1. AgIn$_2$AsS$_2$ in I$\bar{4}$m2, Se atom occupying an As lattice site, 1-in-5 replacement: r²SCAN substitution energy 0.08 eV
2. Ga$_5$PAs$_3$Sb in Cm, Sn atom occupying a Sb lattice site, 1-in-5 replacement: r2SCAN+SOC (remark: doubtful: it includes the strain energy of another functional's geometry) substitution energy 0.93 eV